Relaxed structures from a DFT study of interstitial O near the interface of ZrO2/SiO2 on Si(001)

They can include metastable forms and reference structures, such as a clean host or a free molecule. Learned potentials proposed many of the starting structures, and made any amorphous part.

A periodic cell (H4O131Si122Zr33), relaxed in r2SCAN:
290
Lattice="10.8885 0 0 0 10.8885 0 1.0815 -0.3679 38.1182" pbc="T T T"
O 2.813 2.759 0.208
O 8.319 8.139 0.224
Si 4.027 3.847 0.295
Si 9.419 9.338 0.298
Si 1.998 7.061 0.443
Si 1.573 1.729 0.451
Si 7.208 6.987 0.515
Si 4.098 9.397 0.452
Si 7.524 1.817 0.607
Si 9.188 3.595 0.645
Si 2.824 0.062 1.648
Si 0.224 8.189 1.56
Si 5.668 2.787 1.671
Si 3.039 5.463 1.748
Si 8.464 0.047 1.785
Si 8.308 5.403 1.825
Si 5.633 8.203 1.768
Si 0.096 2.767 1.895
Si 4.27 1.389 3.006
Si 9.78 6.82 3.022
Si 1.524 9.546 3.032
Si 1.561 4.165 3.099
Si 7.019 9.581 3.091
Si 9.781 1.312 3.248
Si 6.921 4.115 3.18
Si 4.342 6.814 3.157
Si 5.618 0.038 4.423
Si 2.927 2.749 4.409
Si 2.907 8.199 4.415
Si 8.399 8.178 4.405
Si 0.257 -0.04 4.535
Si 8.34 2.724 4.478
Si 0.212 5.507 4.462
Si 5.643 5.476 4.564
Si 1.607 1.384 5.826
Si 6.975 1.375 5.818
Si 4.249 4.091 5.835
Si 9.73 4.109 5.805
Si 7.054 6.845 5.838
Si 1.565 6.855 5.814
Si 9.731 9.509 5.832
Si 4.276 9.552 5.8
Si 8.357 0.008 7.15
Si 2.946 0.027 7.199
Si 0.209 2.742 7.164
Si 5.631 2.74 7.175
Si 2.906 5.481 7.168
Si 8.389 5.461 7.199
Si 5.656 8.2 7.172
Si 11.09 8.168 7.198
Si 9.713 1.372 8.511
Si 1.558 4.125 8.527
Si 6.996 4.092 8.534
Si 4.29 6.817 8.528
Si 1.564 9.537 8.537
Si 7.023 9.556 8.54
Si 4.311 1.388 8.562
Si 9.741 6.817 8.575
Si 5.69 0.033 9.907
Si 11.051 -0.011 9.867
Si 8.344 2.716 9.89
Si 2.95 2.793 9.874
Si 5.644 5.454 9.9
Si 11.094 5.451 9.923
Si 2.946 8.187 9.895
Si 8.363 8.186 9.916
Si 1.557 1.389 11.113
Si 9.68 4.092 11.236
Si 4.35 9.543 11.236
Si 7.024 1.367 11.327
Si 4.313 4.112 11.312
Si 1.581 6.828 11.258
Si 6.986 6.824 11.263
Si 9.7 9.546 11.307
Si 2.963 0.094 12.441
Si 11.057 2.663 12.475
Si 2.96 5.52 12.645
Si 8.335 5.468 12.618
Si 11.105 8.182 12.619
Si 8.325 -0.03 12.739
Si 5.674 2.736 12.7
Si 5.677 8.189 12.672
Si 1.526 4.047 13.755
Si 1.665 9.615 13.785
Si 4.276 1.316 13.973
Si 9.781 1.332 13.972
Si 9.729 6.823 13.975
Si 7.009 4.127 14.074
Si 4.251 6.922 14.087
Si 6.996 9.489 14.199
Si 2.621 2.521 15.11
Si 10.937 5.191 15.117
Si 0.555 0.19 15.206
Si 8.726 2.976 15.235
Si 3.273 8.773 15.259
Si 5.087 10.404 15.286
Si 5.845 5.771 15.358
Si 8.235 7.854 15.503
O 1.564 1.396 15.658
O 9.843 4.093 15.724
O 7.054 6.772 15.811
H 0.841 5.821 16.196
O 3.059 3.338 16.446
O 8.175 2.202 16.566
O 11.192 10.247 16.602
H 5.359 -0.051 16.687
O 2.477 8.638 16.72
O 5.104 5.418 16.767
O 8.904 8.112 16.99
Si 1.278 9.357 17.57
O 6.479 3.574 17.945
Si 2.588 3.389 17.994
O 10.024 5.925 18.019
Si 7.862 2.738 18.061
O 1.066 3.99 18.107
Si 5.306 4.663 18.172
Si 9.777 7.515 18.233
O 11.217 8.251 18.269
O 9.229 3.488 18.549
O 2.666 1.903 18.601
O 3.822 4.213 18.681
Si 10.504 4.513 18.679
O 1.974 10.259 18.718
O 7.457 1.528 19.025
O 5.925 5.596 19.345
Si 2.069 0.756 19.552
O 8.991 7.749 19.661
O 0.57 1.259 19.939
O 6.649 10.107 20.022
O 10.742 4.773 20.249
Si 7.538 0.564 20.305
O 9.128 0.251 20.488
O 2.952 0.568 20.89
Si 6.381 5.208 20.853
Si 10.394 1.023 21.108
O 7.834 4.564 21.109
Si 9.198 8.011 21.256
Zr 5.972 8.824 21.353
O 5.307 4.153 21.495
O 6.361 6.671 21.572
O 10.393 8.96 21.589
O 7.085 1.225 21.7
O 3.274 5.747 21.743
O 10.031 2.412 21.927
Zr 9.731 4.471 21.863
O 4.128 8.23 21.968
O 9.332 6.611 22.12
O 7.859 8.607 22.072
O 2.873 3.136 22.205
O 1.537 7.647 22.243
Si 3.917 4.353 22.261
O 11.049 0.279 22.396
Si 3.013 7.164 22.463
O 5.339 10.318 22.631
Zr 3.176 1.016 22.812
O 11.31 4.81 23.201
Zr 0.679 9.214 23.184
Zr 7.587 6.639 23.394
O 2.57 9.948 23.355
Zr 6.597 0.862 23.603
O 4.906 1.965 23.668
O 1.625 1.798 23.813
O 3.876 4.573 23.919
O 6.475 5.012 23.93
Zr 10.441 1.533 24.037
O 8.868 4.872 23.995
O 8.425 2.002 24.078
O 3.341 7.184 24.131
O 5.887 7.619 24.129
Zr 1.864 3.82 24.223
Zr 4.433 9.198 24.213
Zr 10.433 6.017 24.818
O 11.464 7.829 24.769
O 10.643 10.598 24.826
O 8.731 7.46 24.859
O 6.254 10.145 24.95
Zr 7.534 3.623 25.142
Zr 5.037 5.932 25.096
O 3.735 0.303 25.16
O 10.997 3.085 25.33
O 6.603 1.677 25.633
O 1.389 5.463 25.556
Zr 4.549 2.205 25.816
O 2.722 3.019 25.987
O 5.601 4.009 26.065
Zr 2.143 7.304 26.125
O 3.735 8.743 26.13
O 6.709 6.267 26.447
O 3.765 6.014 26.645
O 8.599 9.772 26.605
O 9.779 5.989 26.697
Zr 6.803 -0.225 26.848
Zr 8.301 7.596 26.873
Zr 10.521 10.403 26.9
O 1.485 0.78 26.985
O 1.304 9.124 26.991
Zr 3.049 10.458 27.017
O 9.935 1.457 27.137
O 8.01 3.746 27.05
Zr 0.951 2.733 27.241
O 4.736 0.877 27.454
O 6.49 8.829 27.686
Zr 6.511 4.906 28.038
O 9.992 7.968 28.096
O 1.869 6.846 28.181
O 7.29 1.12 28.314
O 10.411 3.929 28.32
O 2.268 3.768 28.442
Zr 8.917 2.481 28.549
O 4.913 3.668 28.627
Zr 3.37 5.479 28.65
O 8.038 6.193 28.689
Zr 9.978 5.882 28.871
O 5.221 6.4 29.005
O 2.844 9.639 28.992
O 10.632 10.336 29.016
Zr 0.861 8.524 29.117
Zr 5.625 1.85 29.363
O 0.882 1.883 29.501
Zr 5.801 8.346 29.548
O 7.316 3.451 29.566
O 5.417 10.492 29.83
O 3.716 1.48 30.002
Zr 2.354 2.962 30.346
O 11.035 6.995 30.262
O 9.248 1.832 30.457
O 2.832 5.143 30.54
O 7.421 8.258 30.553
Zr 10.902 0.486 30.747
Zr 3.581 10.351 30.684
O 9.573 4.61 30.912
O 1.019 9.381 31.032
O 4.453 8.485 31.101
O 5.908 2.398 31.431
Zr 7.947 3.225 31.588
O 1.947 0.889 31.771
O 1.086 3.664 31.873
O 3.625 3.411 32.095
Si 10.606 4.497 32.14
Si 7.733 8.434 32.13
O 7.072 4.921 32.259
Zr 11.191 7.916 32.331
O 9.197 7.884 32.398
O 9.912 0.032 32.454
O 2.437 7.228 32.481
O 7.467 9.971 32.545
Zr 2.558 5.169 32.644
Si 4.856 2.569 32.671
O 11.23 5.855 32.718
O 7.895 1.714 32.871
O 6.551 7.593 32.944
O 3.164 9.841 32.897
O 4.227 1.115 33.05
Si 8.462 0.235 33.137
Si 2.716 0.485 33.168
O 4.766 5.97 33.166
Zr 4.097 7.983 33.155
O 9.82 3.625 33.297
Si 6.413 5.946 33.288
O 5.432 3.254 34.034
O 11.195 8.747 34.157
O 1.873 0.78 34.48
O 2.928 4.413 34.505
O 1.885 5.415 34.738
O 7.237 5.829 34.692
O 8.383 0.058 34.764
Si 10.053 3.467 34.952
O 3.419 7.621 35.048
O 11.562 2.89 35.319
O 9.25 7.502 35.45
O 8.862 2.529 35.483
O 9.694 4.947 35.508
O 3.6 2.248 35.606
Si 5.165 2.708 35.566
Si 10.687 8.276 35.607
O 6.304 1.539 35.701
Si 1.99 1.909 35.653
Si 8.516 6.071 35.676
Si 7.914 1.239 35.767
Si 2.368 6.646 35.78
O 11.814 7.241 36.153
O 5.444 3.743 36.805
O 10.652 9.388 36.821
O 1.834 1.238 37.128
O 2.843 5.912 37.135
O 7.879 6.007 37.171
O 8.229 0.779 37.274
H 10.765 3.641 37.436
H 5.822 9.597 37.353
O 4.094 7.891 38.096

A periodic cell (H4O131Si122Zr33), relaxed in r2SCAN:
290
Lattice="10.8885 0 0 0 10.8885 0 1.0815 -0.3679 38.1182" pbc="T T T"
O 3.073 8.219 0.01
Si 2.077 6.982 0.346
O 8.401 8.152 0.333
Si 9.544 9.303 0.313
Si 1.679 1.732 0.394
O 2.953 2.724 0.433
Si 4.085 3.884 0.414
Si 7.303 6.955 0.433
Si 4.165 9.363 0.415
Si 7.565 1.823 0.557
Si 9.266 3.577 0.602
Si 2.898 0.029 1.645
Si 0.323 8.117 1.607
Si 5.704 8.159 1.737
Si 8.513 0.04 1.781
Si 5.754 2.772 1.774
Si 8.38 5.371 1.816
Si 0.148 2.728 1.877
Si 3.041 5.466 1.869
Si 4.325 1.353 3.019
Si 9.837 6.778 3.027
Si 1.6 9.52 3.035
Si 1.578 4.122 3.125
Si 7.073 9.548 3.062
Si 9.827 1.298 3.244
Si 7.011 4.113 3.218
Si 4.4 6.825 3.175
Si 5.682 0.003 4.441
Si 2.974 2.714 4.439
Si 8.45 8.153 4.416
Si 8.414 2.712 4.523
Si 0.24 5.469 4.508
Si 2.973 8.2 4.463
Si 0.305 10.821 4.537
Si 5.696 5.465 4.588
Si 1.644 1.356 5.843
Si 7.029 1.351 5.828
Si 4.298 4.073 5.843
Si 1.616 6.83 5.823
Si 4.337 9.545 5.835
Si 9.781 9.486 5.835
Si 9.779 4.088 5.86
Si 7.101 6.832 5.857
Si 2.989 0.013 7.232
Si 8.409 -0.016 7.174
Si 0.261 2.714 7.208
Si 5.678 2.719 7.196
Si 8.426 5.447 7.239
Si 2.954 5.458 7.194
Si 0.247 8.146 7.219
Si 5.708 8.182 7.21
Si 9.754 1.349 8.538
Si 4.35 1.379 8.585
Si 1.606 4.106 8.556
Si 7.032 4.072 8.558
Si 4.333 6.799 8.55
Si 9.782 6.804 8.598
Si 1.606 9.517 8.556
Si 7.071 9.54 8.566
Si 5.73 0.021 9.933
Si 11.092 -0.034 9.9
Si 8.38 2.696 9.921
Si 2.992 2.777 9.915
Si 5.68 5.434 9.933
Si 2.984 8.169 9.921
Si 11.133 5.433 9.95
Si 8.405 8.168 9.952
Si 1.593 1.37 11.142
Si 4.35 4.097 11.347
Si 9.714 4.076 11.258
Si 1.616 6.812 11.279
Si 7.021 6.805 11.289
Si 4.386 9.53 11.252
Si 9.739 9.528 11.337
Si 7.056 1.352 11.354
Si 2.999 0.076 12.478
Si 11.087 2.645 12.51
Si 5.709 2.721 12.738
Si 8.366 5.443 12.653
Si 2.99 5.509 12.677
Si 5.706 8.178 12.694
Si 11.14 8.158 12.651
Si 8.355 -0.047 12.766
Si 1.551 4.039 13.778
Si 1.696 9.594 13.809
Si 4.307 1.305 14.007
Si 9.804 1.315 13.998
Si 9.757 6.802 13.997
Si 7.036 4.111 14.112
Si 4.273 6.925 14.104
Si 7.021 9.476 14.216
Si 2.643 2.515 15.144
Si 0.576 0.166 15.236
Si 10.965 5.177 15.158
Si 8.745 2.947 15.288
Si 3.3 8.773 15.306
Si 5.124 10.398 15.322
Si 5.856 5.766 15.386
Si 8.262 7.842 15.522
O 1.586 1.377 15.646
O 9.873 4.066 15.727
O 7.08 6.758 15.808
H 0.88 5.814 16.22
O 3.053 3.331 16.471
O 8.193 2.166 16.599
O 11.217 10.226 16.616
H 5.418 -0.058 16.716
O 5.067 5.442 16.76
O 2.508 8.65 16.752
O 8.941 8.13 16.974
Si 1.3 9.357 17.622
O 6.472 3.602 17.837
Si 2.57 3.391 18.03
O 10.013 5.927 17.982
Si 7.833 2.751 18.088
O 1.048 3.999 18.094
Si 5.3 4.672 18.171
Si 9.787 7.514 18.245
O 11.242 8.226 18.265
O 9.208 3.505 18.539
O 2.635 1.907 18.623
O 3.818 4.219 18.68
Si 10.488 4.528 18.695
O 1.975 10.277 18.748
O 7.354 1.589 19.065
O 5.949 5.601 19.307
Si 2.045 0.773 19.614
O 8.979 7.779 19.63
O 11.418 1.258 19.945
O 6.575 10.148 20.052
O 10.736 4.817 20.241
Si 7.463 0.602 20.345
O 9.066 0.318 20.451
Si 6.376 5.265 20.847
O 2.92 0.605 20.94
Si 10.33 1.065 21.111
O 7.821 4.602 21.082
Si 9.186 8.074 21.231
Zr 5.911 8.887 21.435
O 5.269 4.227 21.456
O 6.364 6.748 21.503
O 10.396 9.018 21.509
O 7.031 1.247 21.743
O 3.216 5.805 21.677
O 4.045 8.276 21.754
O 9.991 2.473 21.9
Zr 9.715 4.525 21.88
O 9.319 6.667 22.077
O 7.865 8.672 22.057
O 2.862 3.181 22.196
Si 3.874 4.428 22.223
O 1.484 7.702 22.211
O 10.939 0.315 22.408
Si 2.973 7.239 22.383
O 5.212 10.412 22.678
Zr 3.189 1.082 22.879
O 11.296 4.864 23.189
Zr 11.523 9.258 23.169
Zr 7.587 6.745 23.361
O 2.52 9.993 23.374
Zr 6.516 0.914 23.666
O 4.88 2.065 23.721
O 1.57 1.841 23.783
O 6.452 5.133 23.814
O 3.821 4.695 23.862
O 8.846 4.919 23.951
O 5.846 7.751 23.984
Zr 10.393 1.571 24.055
O 8.37 2.04 24.059
O 3.324 7.297 24.056
Zr 1.856 3.855 24.21
Zr 4.356 9.304 24.278
O 11.437 7.85 24.744
Zr 10.401 6.033 24.837
O 8.731 7.495 24.84
O 10.612 10.633 24.815
Zr 7.478 3.681 25.041
Zr 5.004 6.031 24.996
O 6.22 10.166 24.976
O 3.705 0.368 25.193
O 10.962 3.158 25.303
O 1.369 5.501 25.561
O 6.554 1.712 25.674
O 2.696 3.053 25.947
O 5.582 4.108 25.883
Zr 4.554 2.279 26.034
Zr 2.098 7.345 26.105
O 3.693 8.774 26.166
O 6.669 6.32 26.346
O 3.741 6.057 26.576
O 8.58 9.761 26.59
O 9.749 6.025 26.711
O 7.988 3.791 26.941
Zr 8.27 7.608 26.868
Zr 10.472 10.462 26.895
Zr 6.752 10.613 26.886
O 1.451 0.824 26.964
O 1.223 9.138 26.996
O 9.899 1.522 27.068
Zr 2.97 10.46 27.085
Zr 0.891 2.767 27.215
O 4.762 0.693 27.472
O 6.531 8.768 27.752
Zr 6.437 4.867 27.874
O 4.941 3.331 28.128
O 1.84 6.895 28.178
O 9.895 7.943 28.189
O 7.32 1.089 28.275
O 10.354 3.979 28.335
O 2.245 3.74 28.399
Zr 8.872 2.513 28.521
Zr 3.242 5.494 28.578
O 7.895 6.235 28.638
Zr 9.844 5.894 28.936
O 5.164 6.246 28.95
O 2.711 9.702 29.048
O 10.537 10.368 28.974
Zr 11.635 8.541 29.156
Zr 5.603 1.757 29.27
O 11.661 1.888 29.456
O 7.234 3.505 29.452
Zr 5.876 8.127 29.59
O 5.497 10.437 29.816
O 3.646 1.451 29.883
Zr 2.254 2.905 30.326
O 10.985 6.936 30.288
O 9.162 1.878 30.407
O 2.927 5.023 30.463
Zr 3.711 10.34 30.666
Zr 10.754 0.492 30.759
O 7.318 8.012 30.828
O 9.4 4.685 30.98
O 4.455 8.415 31.003
O 11.599 9.372 31.045
O 5.744 2.482 31.216
Zr 7.761 3.283 31.531
O 0.971 3.783 31.709
O 1.728 0.908 31.792
O 3.388 3.239 32.228
Si 10.507 4.545 32.153
O 9.698 0.022 32.437
O 6.853 4.791 32.391
O 2.315 7.221 32.378
Zr 11.09 7.906 32.388
Si 7.578 8.276 32.415
O 4.197 0.845 32.51
Si 4.737 2.405 32.5
Zr 2.542 5.199 32.578
O 7.703 1.688 32.696
O 9.101 7.867 32.654
O 7.288 9.85 32.725
O 11.13 5.861 32.828
O 2.988 9.74 32.791
O 4.53 5.919 32.859
Si 2.671 0.414 33.037
Si 8.247 0.238 33.12
Zr 4.067 7.888 33.075
O 6.352 7.453 33.228
O 9.864 3.592 33.336
Si 6.267 5.702 33.613
O 5.389 2.721 33.875
O 11.334 8.829 34.182
O 7.774 5.87 34.445
O 2.326 0.947 34.489
O 2.353 5.274 34.571
O 8.155 0.271 34.761
Si 10.267 3.507 34.937
O 5.56 4.935 34.883
O 3.579 7.579 35.021
O 11.791 2.978 35.247
Si 5.323 3.398 35.43
Si 2.284 2.155 35.585
O 9.219 2.502 35.61
O 10.006 4.967 35.587
Si 8.807 6.083 35.607
Si 2.561 6.465 35.614
O 9.504 7.544 35.6
Si 10.958 8.256 35.619
O 3.681 2.931 35.67
Si 7.95 1.511 35.772
O 6.563 2.296 35.878
O 1.172 7.178 36.091
O 10.931 9.342 36.896
O 2.104 1.351 37.033
O 5.454 4.045 37.093
O 2.962 5.815 37.092
O 8.062 5.993 37.096
O 8.185 0.833 37.261
H 5.876 9.569 37.321
H 10.918 3.659 37.441

A periodic cell (H4O131Si122Zr33), relaxed in r2SCAN:
290
Lattice="10.8885 0 0 0 10.8885 0 1.0815 -0.3679 38.1182" pbc="T T T"
O 2.867 2.722 0.182
O 8.33 8.124 0.245
Si 4.042 3.853 0.326
Si 9.453 9.302 0.318
Si 2.004 7.041 0.398
Si 4.11 9.373 0.442
Si 1.607 1.721 0.45
Si 7.234 6.962 0.548
Si 7.529 1.811 0.603
Si 9.201 3.586 0.643
Si 2.842 0.042 1.645
Si 0.25 8.159 1.566
Si 5.686 2.783 1.687
Si 8.479 0.034 1.771
Si 3.031 5.463 1.751
Si 5.642 8.185 1.769
Si 0.116 2.758 1.885
Si 8.334 5.383 1.854
Si 4.284 1.375 3.008
Si 9.805 6.805 3.038
Si 1.54 9.529 3.033
Si 1.569 4.156 3.104
Si 7.032 9.57 3.085
Si 9.794 1.301 3.238
Si 6.937 4.102 3.199
Si 4.348 6.802 3.16
Si 5.633 0.025 4.423
Si 2.938 2.736 4.409
Si 2.921 8.188 4.422
Si 8.411 8.169 4.405
Si 8.358 2.708 4.484
Si 0.227 5.491 4.478
Si 0.267 10.836 4.529
Si 5.651 5.467 4.569
Si 1.615 1.373 5.825
Si 6.988 1.361 5.821
Si 4.258 4.08 5.838
Si 9.741 4.096 5.815
Si 1.579 6.845 5.822
Si 7.064 6.837 5.84
Si 4.289 9.542 5.803
Si 9.742 9.5 5.832
Si 2.956 0.018 7.199
Si 8.369 -0.003 7.154
Si 0.221 2.729 7.17
Si 5.643 2.729 7.176
Si 2.918 5.47 7.174
Si 8.398 5.452 7.202
Si 0.212 8.159 7.2
Si 5.668 8.191 7.176
Si 9.722 1.362 8.516
Si 1.567 4.115 8.532
Si 7.004 4.083 8.537
Si 4.301 6.809 8.533
Si 1.573 9.529 8.539
Si 7.033 9.547 8.544
Si 4.319 1.38 8.564
Si 9.749 6.809 8.577
Si 5.699 0.025 9.909
Si 11.06 -0.02 9.871
Si 8.352 2.708 9.893
Si 2.959 2.784 9.878
Si 5.653 5.446 9.904
Si 11.102 5.443 9.925
Si 2.955 8.18 9.897
Si 8.372 8.178 9.92
Si 1.565 1.382 11.117
Si 9.687 4.085 11.239
Si 4.357 9.537 11.238
Si 7.03 1.36 11.329
Si 4.321 4.104 11.316
Si 1.588 6.82 11.26
Si 6.994 6.816 11.266
Si 9.709 9.538 11.311
Si 2.971 0.087 12.444
Si 11.062 2.657 12.478
Si 2.967 5.513 12.648
Si 8.343 5.461 12.622
Si 11.112 8.174 12.622
Si 8.331 -0.037 12.742
Si 5.681 2.729 12.704
Si 5.682 8.182 12.673
Si 1.53 4.041 13.757
Si 1.671 9.609 13.787
Si 4.282 1.312 13.979
Si 9.785 1.327 13.975
Si 9.735 6.817 13.98
Si 7.015 4.122 14.078
Si 4.255 6.918 14.089
Si 7 9.484 14.2
Si 2.624 2.517 15.112
Si 10.942 5.185 15.121
Si 0.559 0.185 15.206
Si 8.73 2.971 15.241
Si 3.277 8.769 15.263
Si 5.092 10.398 15.29
Si 5.848 5.767 15.358
Si 8.238 7.85 15.505
O 1.569 1.389 15.66
O 9.849 4.086 15.73
O 7.059 6.766 15.815
H 0.846 5.815 16.2
O 3.056 3.335 16.449
O 8.176 2.199 16.572
O 11.194 10.241 16.601
H 5.367 -0.059 16.691
O 2.481 8.635 16.724
O 5.1 5.417 16.765
O 8.905 8.115 16.991
Si 1.279 9.354 17.572
O 6.479 3.58 17.944
Si 2.584 3.39 17.996
O 10.017 5.927 18.02
Si 7.859 2.74 18.065
O 1.063 3.994 18.111
Si 5.303 4.666 18.172
Si 9.775 7.517 18.235
O 11.218 8.248 18.271
O 2.656 1.905 18.605
O 9.226 3.489 18.555
O 3.82 4.213 18.682
Si 10.5 4.517 18.681
O 1.97 10.259 18.72
O 7.447 1.535 19.034
O 5.918 5.603 19.342
Si 2.058 0.757 19.554
O 8.991 7.756 19.663
O 11.445 1.255 19.94
O 6.631 10.116 20.03
Si 7.523 0.572 20.313
O 10.736 4.78 20.251
O 9.113 0.256 20.5
O 2.941 0.573 20.892
Si 6.371 5.219 20.852
Si 10.382 1.028 21.112
O 7.823 4.574 21.109
Si 9.19 8.02 21.258
Zr 5.957 8.833 21.362
O 5.296 4.164 21.493
O 6.35 6.681 21.569
O 10.383 8.97 21.597
O 7.067 1.232 21.708
O 3.259 5.759 21.742
O 10.022 2.42 21.929
Zr 9.72 4.479 21.862
O 4.11 8.241 21.962
O 9.324 6.62 22.123
O 7.849 8.615 22.072
O 2.864 3.145 22.201
Si 3.904 4.365 22.257
O 1.522 7.654 22.255
O 11.038 0.287 22.401
Si 3.001 7.174 22.466
O 5.32 10.328 22.642
Zr 3.17 1.024 22.81
O 11.299 4.822 23.198
Zr 0.67 9.226 23.192
Zr 7.575 6.654 23.393
O 2.563 9.96 23.366
Zr 6.582 0.867 23.612
O 4.893 1.974 23.678
O 1.618 1.803 23.811
O 3.862 4.586 23.915
O 6.462 5.03 23.925
Zr 10.43 1.537 24.042
O 8.856 4.884 23.996
O 8.412 2.007 24.079
O 3.331 7.195 24.134
O 5.873 7.635 24.122
Zr 1.851 3.827 24.215
Zr 4.419 9.209 24.228
Zr 10.425 6.035 24.809
O 11.457 7.847 24.782
O 10.637 10.603 24.835
O 8.719 7.478 24.855
O 6.24 10.154 24.963
Zr 7.52 3.634 25.128
Zr 5.018 5.946 25.091
O 3.726 0.312 25.184
O 10.991 3.087 25.321
O 6.587 1.687 25.639
O 1.375 5.473 25.552
Zr 4.537 2.217 25.829
O 2.712 3.036 25.983
O 5.592 4.027 26.052
Zr 2.128 7.306 26.143
O 3.721 8.748 26.144
O 6.693 6.293 26.442
O 3.749 6.022 26.65
O 8.582 9.783 26.611
O 9.774 6.017 26.689
Zr 6.791 -0.21 26.863
Zr 8.296 7.609 26.873
Zr 10.51 10.398 26.909
O 1.473 0.782 26.999
O 8 3.762 27.035
O 1.301 9.129 27.016
Zr 3.038 10.465 27.033
O 9.92 1.456 27.131
Zr 0.949 2.739 27.232
O 4.715 0.901 27.48
O 6.468 8.849 27.705
Zr 6.503 4.931 28.017
O 9.986 7.997 28.094
O 10.412 3.935 28.237
O 1.838 6.837 28.2
O 7.272 1.152 28.312
Zr 8.917 2.504 28.524
O 2.265 3.742 28.46
O 4.905 3.683 28.585
Zr 3.348 5.461 28.659
O 8.044 6.198 28.677
Zr 9.986 5.879 28.862
O 5.204 6.399 29
O 2.825 9.67 29.026
O 10.617 10.359 29.022
Zr 0.837 8.54 29.14
Zr 5.607 1.906 29.36
O 11.724 1.904 29.538
O 7.298 3.465 29.545
Zr 5.755 8.338 29.549
O 5.416 10.52 29.852
O 3.721 1.536 30.053
O 10.99 7.018 30.276
O 9.194 1.823 30.449
Zr 2.307 2.971 30.394
O 2.81 5.129 30.543
O 7.363 8.24 30.572
Zr 3.605 10.389 30.696
Zr 10.869 0.488 30.772
O 9.667 4.532 30.753
O 4.42 8.484 31.109
O 0.932 9.414 31.059
O 5.836 2.628 31.437
Zr 7.956 3.188 31.541
O 1.924 0.929 31.789
O 1.025 3.679 31.888
Si 10.527 4.491 32.105
Si 7.65 8.461 32.143
O 3.449 3.427 32.298
O 7.755 5.075 32.267
Zr 11.102 7.951 32.348
O 9.11 7.931 32.449
O 9.815 0.039 32.458
O 5.416 5.348 32.526
O 2.284 7.287 32.453
O 7.348 9.988 32.544
Si 4.812 2.689 32.714
Zr 2.365 5.213 32.669
O 11.091 5.855 32.741
O 7.776 1.706 32.836
O 3.168 9.9 32.885
O 4.26 1.171 33.032
O 6.526 7.557 32.989
Si 8.359 0.242 33.135
Si 2.744 0.553 33.165
O 9.794 3.546 33.248
Si 6.818 5.926 33.209
Zr 3.959 8.014 33.174
O 4.331 5.917 33.285
O 5.451 3.293 34.085
O 11.181 8.747 34.179
O 1.942 0.799 34.509
O 2.187 5.258 34.643
O 7.288 5.805 34.741
O 8.259 0.077 34.76
Si 10.006 3.428 34.907
O 3.323 7.617 35.024
O 11.508 2.854 35.295
O 8.781 2.537 35.449
O 9.728 4.916 35.473
O 9.259 7.487 35.489
O 3.487 2.552 35.556
Si 5.119 2.79 35.604
Si 10.727 8.21 35.623
Si 1.964 1.95 35.66
Si 8.574 6.042 35.722
Si 2.344 6.474 35.687
Si 7.822 1.259 35.776
O 6.206 1.563 35.77
O 11.788 7.085 36.088
O 5.446 3.804 36.843
O 10.74 9.316 36.843
O 1.882 1.243 37.117
O 2.849 5.873 37.112
O 7.939 5.942 37.21
O 8.2 0.797 37.268
H 10.759 3.648 37.432
H 5.841 9.581 37.352
O 4.111 7.869 38.074
